Simulation summary

- Mg-Zr-Rh compound MgZrRh (P4/nmm, no. 129), (100) surface plane, 6.5 Å slab: HSE12s (remark: doubtful: it includes the strain energy of another functional's geometry) surface energy σ 1.6 J/m2
- hafnium zirconium nitride Hf2ZrN2 (R3m, no. 160): DFT (PBEsol) (remark: without LO-TO splitting) highest-frequency Γ mode without LO–TO splitting 502 cm⁻¹
- Ca-Ni compound Ca4Ni (R-3m, no. 166), Co substituting for Ni (CoNi), 1 out of 7: HSE06 hybrid DFT density of states N(E) averaged over approximately E_F ± 0.4 eV 0.585 states/eV per atom
- ScV2B6 (P6/mmm): OFR2 density of states N(E) averaged over approximately E_F ± 0.4 eV 0.326 states/eV per atom
- Ca-Y-Pd compound CaY2Pd (P4/mmm, no. 123), Sc substituting for Y (ScY), 1 out of 16: HSE06 hybrid DFT density of states N(E) averaged over approximately E_F ± 0.4 eV 0.746 states/eV per atom
- L10 NbIr(101), 9.1 Å slab: r2SCAN+SOC (remark: doubtful: the cells may differ in a second way, such as a distortion that only some of them made, so their differences needn't come from the stated change) electron work function 4.6 eV
- titanium tin selenide Ti2Sn3Se10 (C2/m, no. 12), 2D sheet, layer number N = 1: r2SCAN+D3(BJ) IP 6.1 eV
- calcium rhodium silicide CaRhSi (P4/nmm, no. 129), Ni substituting for Si (NiSi), 1 out of 8: DFT-LDA (remark: doubtful: it includes the strain energy of another functional's geometry) energy of substitution 2.3 eV
- CsSrBi (P4/nmm), (101) surface, 9.6 Å film: SCAN+rVV10 IP 2.8 eV
- V2Ru3Ir3 (Pm), neutral Ir vacancy (site 2 of 3), 32-atom cell: BEEF-vdW density of states N(E) averaged over approximately E_F ± 0.4 eV 0.991 states/eV per atom
- Ga4NP2As (Pm, no. 6): r2SCAN+rVV10 calculated occupied-unoccupied gap 0.000 eV
- Ga3AlN3P (R3m, no. 160), C substituting for N (CN), 1 out of 12: r2SCAN+D4 energy of substitution 3.1 eV
- ZrSn2O6 (P-31m), neutral Sn interstitial, 27-atom cell: r2SCAN meta-GGA largest atomic shift in the host crystal 1.386 Å
- Cs4HCl2Br (P2/m, no. 10), Ba substituting for Cs (BaCs) (next to 2 Br, 3 Cl and 1 H), 1 out of 16: r2SCAN meta-GGA calculated widest gap in the density of states around E_F 3.418 eV, calculated occupied-unoccupied gap 0.000 eV
- cesium rubidium yttrium selenide CsRbY2Se4 (P-6m2, no. 187), (11-20) surface plane, 6.3 Å slab: DFT (PBEsol) calculated band gap E_g 1.5 eV
- yttrium iridium germanide YIr4Ge6 (I-42m, no. 121), (001) surface plane, 8.9 Å slab: rev-vdW-DF2 calculated band gap E_g 0.0 eV